Antisite N on the Al sublattice (NAl) in GaAl2N3 [Cm] (crystallographic site 2a located at 0.67, 0, 0.33) was studied in hybrid DFT (HSE06) (remark: further charges may be stable), where its transition level above valence band (-1/-2) equals 3.86 eV and its transition level below conduction band (-1/-2) equals 0.82 eV.

Interstitial H in Bi3SbO7 [P-1] was studied in DD-RSH-CAM, where its transition level above valence band (+1/-1) equals 3.41 eV and its transition level below conduction band (+1/-1) equals 0.77 eV.

Within r2SCAN with HSE06 band edges, antisite Mg on the Ba sublattice (MgBa) in BaMg3TiN4 [Cm] is found to have a transition level above valence band (0/-1) of 2.89 eV and a transition level below conduction band (0/-1) of 0.44 eV.

A Si-on-Al substitution (SiAl) in barium aluminum borate difluoride (BaAl(BO3)F2) [P-62c] was studied in hybrid DFT (HSE06), where its transition level above valence band (+1/-1) equals 6.43 eV and its transition level below conduction band (+1/-1) equals 1.87 eV.

Within hybrid DFT (HSE06), a P-on-S substitution (PS) in Cs2Ba3Cu2Sb2S10 [C2/m] (Wyckoff 8j, x = 0.06, y = 0.14, z = 0.74) (remark: further charges may be stable) is found to have a transition level above valence band (+1/0) of 0.24 eV, a transition level below conduction band (+1/0) of 2.17 eV, a transition level above valence band (0/-1) of 1.35 eV, a transition level below conduction band (0/-1) of 1.07 eV, a transition level above valence band (-1/-3) of 1.88 eV and a transition level below conduction band (-1/-3) of 0.53 eV.

H in an interstitial position (H(i)) in Ba2ScO3F [I4mm] was studied in hybrid DFT (HSE06), where its transition level above valence band (+1/-1) equals 2.98 eV and its transition level below conduction band (+1/-1) equals 2.06 eV.

Within r2SCAN with HSE06 band edges, a Sc-on-Mg substitution (ScMg) in 6H-rubidium magnesium trifluoride (crystallographic site 2a located at 0, 0, 0) (remark: further charges may be stable) is found to have a transition level above valence band (+1/0) of 7.47 eV and a transition level below conduction band (+1/0) of 1.83 eV.

A Hf-on-Zr substitution neighboring a Mg-on-Zr substitution (HfZr–MgZr) in m-zirconium(IV) oxide was studied in hybrid DFT (HSE06), where its transition level above valence band (0/-2) equals 1.34 eV and its transition level below conduction band (0/-2) equals 3.86 eV.

N on O's site in KAgO [I4/mmm] was studied in r2SCAN with HSE06 band edges, where its transition level above valence band (0/-1) equals 2.42 eV and its transition level below conduction band (0/-1) equals 0.52 eV.

Within r2SCAN with HSE06 band edges, Al on Zn's site in chalcopyrite ZnGeP2 [I-42d] (remark: further charges may be stable) is found to have a transition level above valence band (+1/0) of 1.85 eV and a transition level below conduction band (+1/0) of 0.03 eV.

A Sr-on-Ag substitution (SrAg) in AgIn3P2Te2 [P-4m2] was studied in hybrid DFT (HSE06), where its transition level above valence band (+1/0) equals 0.72 eV and its transition level below conduction band (+1/0) equals 0.00 eV.

Within hybrid DFT (HSE06), a N-on-O substitution neighboring a Si-on-Ga substitution (NO–SiGa) in indium gallium zinc oxide (InGaZnO4) [P2/m] (ordered alloy phase) is found to have a transition level above valence band (+3/+2) of 0.63 eV, a transition level below conduction band (+3/+2) of 2.35 eV, a transition level above valence band (+2/+1) of 0.70 eV, a transition level below conduction band (+2/+1) of 2.28 eV, a transition level above valence band (+1/0) of 1.50 eV and a transition level below conduction band (+1/0) of 1.49 eV.

Within hybrid DFT (HSE06), S vacancy in Ag8GeS6 [Pna21] (site 4a at 0.12 0.27 -0.01) (remark: further charges may be stable) is found to have a transition level above valence band (+2/0) of 0.39 eV and a transition level below conduction band (+2/0) of 1.14 eV.

A Sb-on-Te substitution (SbTe) in antifluorite dipotassium telluride was studied in r2SCAN+rVV10 with HSE06 band edges, where its transition level above valence band (+1/0) equals 0.57 eV, its transition level below conduction band (+1/0) equals 2.42 eV, its transition level above valence band (0/-1) equals 1.96 eV and its transition level below conduction band (0/-1) equals 1.04 eV.

A missing N atom (VN) in Ba3P6O6N8 [P-3] (Wyckoff position 6g (0.02, 0.33, 0.4)) was studied in r2SCAN with HSE06 band edges (remark: further charges may be stable), where its transition level above valence band (-2/-3) equals 5.08 eV and its transition level below conduction band (-2/-3) equals 0.95 eV.

A missing P atom (VP) in B2AsP [P-4m2] was studied in DD-RSH-CAM, where its transition level above valence band (0/-1) equals 0.67 eV, its transition level below conduction band (0/-1) equals 1.12 eV, its transition level above valence band (-1/-2) equals 1.20 eV and its transition level below conduction band (-1/-2) equals 0.59 eV.

A P-on-Nb substitution (PNb) in B-diniobium pentoxide was studied in DD-RSH-CAM, where its transition level above valence band (+4/+2) equals 2.02 eV, its transition level below conduction band (+4/+2) equals 2.88 eV, its transition level above valence band (+2/0) equals 2.29 eV, its transition level below conduction band (+2/0) equals 2.61 eV, its transition level above valence band (0/-2) equals 4.63 eV and its transition level below conduction band (0/-2) equals 0.28 eV.

A Li-on-Ca substitution (LiCa) in CaCu2O4 [I41/a] was studied in r2SCAN with HSE06 band edges, where its transition level above valence band (+1/-1) equals 0.71 eV and its transition level below conduction band (+1/-1) equals 1.56 eV.

Within DD-RSH-CAM, N on S's site in BaBiBS4 [C2/m] (site 8j at 0.14 0.25 0.57) is found to have a transition level above valence band (+1/0) of 1.21 eV, a transition level below conduction band (+1/0) of 2.06 eV, a transition level above valence band (0/-1) of 1.24 eV and a transition level below conduction band (0/-1) of 2.03 eV.

Within r2SCAN+rVV10 with HSE06 band edges, a Sb-on-Sn substitution (SbSn) in SnB2O3F2 [P31m] (remark: further charges may be stable) is found to have a transition level above valence band (+1/0) of 3.51 eV, a transition level below conduction band (+1/0) of 2.30 eV, a transition level above valence band (0/-3) of 4.30 eV and a transition level below conduction band (0/-3) of 1.50 eV.

A F-on-O substitution (FO) in silver metagermanate (Ag2GeO3) [P212121] (crystallographic site 4a located at 0.15, 0.92, 0.96) was studied in hybrid DFT (HSE06), where its transition level above valence band (+1/0) equals 1.23 eV and its transition level below conduction band (+1/0) equals 0.09 eV.

Within r2SCAN+rVV10 with HSE06 band edges, a missing S atom (VS) in Zr2Se3S [Pmn21] (remark: further charges may be stable) is found to have a transition level above valence band (+2/+1) of 0.85 eV and a transition level below conduction band (+2/+1) of 0.33 eV.

Antisite Bi on the Nb sublattice (BiNb) in Aurivillius-phase strontium bismuth niobium oxide [Cmc21] was studied in hybrid DFT (HSE06), where its transition level above valence band (0/-2) equals 2.07 eV and its transition level below conduction band (0/-2) equals 1.57 eV.

Si on Hf's site next to Y on Hf's site in HfSiO4 [I41/amd] was studied in DFT (r2SCAN), where its transition level above valence band (0/-1) equals 0.40 eV, its transition level above valence band (-1/-2) equals 4.36 eV and its transition level above valence band (-2/-3) equals 5.21 eV.

Within hybrid DFT (HSE06), a missing Ag atom (VAg) in Ag3AuSeS [I213] (12b site (0.86, 0, 0.25)) is found to have a transition level above valence band (0/-1) of 0.03 eV and a transition level below conduction band (0/-1) of 0.97 eV.

An O-on-S substitution neighboring a P-on-S substitution (OS–PS) in 2H-moly disulfide was studied in hybrid DFT (HSE06), where its transition level above valence band (0/-1) equals 0.13 eV and its transition level below conduction band (0/-1) equals 1.31 eV.

Be on B's site in beta-B2O3 [Cmc21] was studied in hybrid DFT (HSE06), where its transition level above valence band (0/-1) equals 1.56 eV and its transition level below conduction band (0/-1) equals 9.07 eV.

Within hybrid DFT (HSE06), H in an interstitial position (H(i)) in Hg2Ge2AsP3 [C2] is found to have a transition level above valence band (+1/0) of 0.49 eV and a transition level below conduction band (+1/0) of 0.00 eV.

A F-on-O substitution neighboring a Mg-on-Hf substitution (FO–MgHf) in hafnium zirconate (HfZrO4) [Pc] (ordered alloy phase) was studied in DFT (r2SCAN) (remark: the host may rearrange around F_O–Mg_Hf(+1)), where its transition level above valence band (+1/-1) equals 0.40 eV.

Antisite Ba on the Y sublattice (BaY) in BaYAgSe3 [Cmcm] was studied in r2SCAN+rVV10 with HSE06 band edges, where its transition level above valence band (0/-1) equals 0.03 eV and its transition level below conduction band (0/-1) equals 2.04 eV.

Within r2SCAN with HSE06 band edges, a Sn-on-Bi substitution (SnBi) in Ti2Ni2AlBi [I-42d] is found to have a transition level above valence band (0/-1) of 0.03 eV and a transition level below conduction band (0/-1) of 0.64 eV.

A Co-on-Cu substitution (CoCu) in I-copper tungsten sulfide [I-42m] was studied in hybrid DFT (HSE06), where its transition level above valence band (+1/0) equals 0.26 eV and its transition level below conduction band (+1/0) equals 2.07 eV.